Computed values

am-Al$_{2}$O$_{3}$ with 7.2 F per nm² of surface, reaction Al(C2H5)* + F* + C2H6(g) → Al(C2H5)2* + HF(g) at a top Al atom (originally bonded to 2 O and 2 F), 1.11 nm² slab cell by rev-vdW-DF2//r2SCAN+rVV10 (remark: not checked against measurements; a state may be metastable; one patch of a glass that a learned potential made; the surface is metastable, as it has a lower form) → ΔE$_{uptake}$ of the ligand 2.30 eV
a-AlF$_{3}$, reaction Al* + F* + HI(g) → AlI* + HF(g) at a top Al atom (originally bonded to 5 F), 1.39 nm² slab cell by r2SCAN+rVV10 (remark: not checked against measurements; one site of one small amorphous model) → ΔE$_{uptake}$ of the ligand 0.51 eV
am-HfO$_{2}$ with 6.7 F per nm² of surface, reaction Hf(C2H5)2* + F* + C2H6(g) → Hf(C2H5)3* + HF(g) at a top Hf atom (originally bonded to 5 F and 1 O), 1.19 nm² slab cell by rev-vdW-DF2//r2SCAN+rVV10 (remark: not checked against measurements; a state may be metastable; one patch of a glass that a learned potential made; the surface is metastable, as it has a lower form) → ΔE$_{uptake}$ of the ligand 2.78 eV